DFT results

At the r2SCAN+rVV10 level, the band of the C-H stretch of CH bonded to two C and Co (the higher in wavenumber of 2 such; 3 modes per cell) at the reacting site after the step CoCp(CO)2 → Co(C5H5)(CO)* + CO* on clean Mo(110) (1.1 nm² surface cell) (remark: the product may have lower forms) shows a mean length of the bonds involved in the stretch of 1.081 Å and a Cartesian force constant of the bonded pair projected onto the bond axis of 34.1 eV/Å². According to DFT-PBEsol, the band of the In-O stretch of O bonded to Hf and In (one mode per cell) at the reacting site after the step Hf-O-H* + InMe3 → Hf-O-InMe2* + CH4 (earlier: HfCl4 binds at O-H and loses Cl as HCl, then H2O replaces the grafted group's Cl with OH, releasing HCl (three times)) on α-cristobalite SiO2(101) with a single-silanol density of 4.9 nm⁻² (1.6 nm² surface cell) (remark: the product may have lower forms) has a mean length of the bonds involved in the stretch of 2.163 Å. According to r2SCAN+rVV10, the band of the Ga-O stretch of OH bonded to Ga (the higher in wavenumber of 2 such; one mode per cell) at the reacting site before the step O-H* + AlMe3 → O-AlMe2* + CH4 on amorphous InGaZnO4 with 6.9 OH per nm² (1.2 nm² cell) (remark: one small patch, and a learned potential made the glass) has a mean length of the bonds involved in the stretch of 1.789 Å and a Cartesian force constant of the bonded pair projected onto the bond axis of 19.8 eV/Å². At the rev-vdW-DF2 level, the band of the Ru-O stretch of O bonded to two Ir and Ru (one mode per cell) at the reacting site after the step RuCp2 → Ru(C5H5)* + C5H5* on Ir(111), with a quarter layer of O in fcc hollows (2×2) (1.0 nm² cell) (remark: the product may have lower forms) shows a mean length of the bonds involved in the stretch of 1.987 Å. According to DFT-PBEsol, the band of the Al-Mo stretch of Mo bonded to four Al and four Cl (mixed with the motion of the slab's own bonds; Al-Cl stretch of Cl bonded to Al and Mo; one mode per cell) at the reacting site after the step MoCl5 → MoCl4* + Cl* on clean Al(111) (1.1 nm² surface cell) (remark: the product may have lower forms) has a mean length of the bonds involved in the stretch of 2.567 Å. According to r2SCAN+rVV10, the band of the Si-H stretch of SiH bonded to three Si (4 modes per cell) at the reacting site after the step SnCl4(g) → SnCl3* + Cl* (at two bonded surface atoms (bare Si and bare Si)) on (110)-oriented silicon with hydrogen surface termination outside the reaction site (1.3 nm² surface cell) (remark: the product may have lower forms) has a mean length of the bonds involved in the stretch of 1.488 Å and a Cartesian force constant of the bonded pair projected onto the bond axis of 16.4 eV/Å². According to rev-vdW-DF2, the band of the antisymmetric C-H stretch of CH3 bonded to N (the 2nd highest in wavenumber of 3 such; 7 modes per cell) at the reacting site after the step Ta(NMe2)5 → Ta(NMe2)4* + NMe2* on clean Ru(0001) (1.0 nm² surface cell) (remark: the product may have lower forms) has a mean length of the bonds involved in the stretch of 1.108 Å. At the r2SCAN+rVV10 level, the band of the Si-N stretch of NH2 bonded to Si (mixed with the motion of the slab's own bonds; rock of NH2 bonded to Si; 7 modes per cell) at the reacting site after the step N-MoF5* + NH3 → N-MoF4(NH2)* + HF (earlier: MoF6 binds at N-H and loses F as HF; one surface proton had also moved) on (0001) face of beta-Si3N4 carrying 6.0 NH2 sites and 6.0 NH sites per nm² (1.5 nm² surface cell) (remark: the product may have lower forms) shows a mean length of the bonds involved in the stretch of 1.711 Å, a Cartesian force constant of the bonded pair projected onto the bond axis of 22.3 eV/Å² and a contrib. of named motion to band of 63 %.